{"compound": "triclinic H4P2O2", "space_group": "P1, no. 1", "method": "r2SCAN+D4", "crystallographic density Dx [g/cm³]": 1.77}
{"compound": "hexagonal beryllium difluoride", "space_group": "P6_322, no. 182", "method": "DFT (r2SCAN)", "formation enthalpy [eV/atom]": -3.49, "lab value": "BeF2 (phase not stated): formation enthalpy = -1026.8 kJ/mol (298 K)"}
{"compound": "trigonal lithium hexafluorophosphate", "space_group": "P312, no. 149", "method": "r2SCAN0", "calculated smallest direct gap [eV]": 12.53, "crystallographic density Dx [g/cm³]": 3.14, "E_compound − E_competing phases [meV per atom]": 20, "lab value": "LiPF6 (R-3): density = 2.84 g/cm³"}
{"compound": "cubic LiAl3Sb2Te2", "space_group": "F-43m, no. 216", "method": "DFT (r2SCAN)", "formation enthalpy [eV/atom]": -0.45}
{"compound": "orthorhombic Lu6Co2Sn", "space_group": "Immm, no. 71", "method": "DFT (r2SCAN)", "crystallographic density Dx [g/cm³]": 10.27, "E_compound − E_competing phases [meV per atom]": 20, "crystal binding energy relative to isolated atoms [eV/atom]": 4.61}
{"compound": "KPdI3", "space_group": "P2/m", "method": "DFT (r2SCAN)", "crystallographic density Dx [g/cm³]": 3.95, "E_compound − E_competing phases [meV per atom]": 49, "crystal binding energy relative to isolated atoms [eV/atom]": 2.56}
{"compound": "monoclinic LiHB2O4", "space_group": "P2_1, no. 4", "method": "DFT (r2SCAN)", "volume per atom [Å3/atom]": 7.2}
{"compound": "trigonal LiRuWO6", "space_group": "P-31c, no. 163", "method": "DFT (r2SCAN)", "maximum local magnetic moment [μ_B]": 1.34, "volume magnetization μ0M [T]": 0.00, "magnetic energy difference ΔE = E_other − EFM (lowest-energy other order) [meV per magnetic atom]": -86}
{"compound": "hexagonal NaNbSe2", "space_group": "P6_3/mmc, no. 194", "method": "r2SCAN+rVV10", "magnetic moment per atom [μB per atom]": 0.00}
{"compound": "BaCuScS3", "space_group": "Cmcm", "method": "DFT (r2SCAN)", "bulk modulus K [GPa]": 65}
{"compound": "Cs3Pd2O4", "space_group": "Cmcm", "method": "r2SCAN+rVV10", "volume per atom [Å3/atom]": 21.0}
{"compound": "orthorhombic LaC8", "space_group": "Fddd, no. 70", "method": "DFT (r2SCAN)", "formation enthalpy [eV/atom]": -0.08}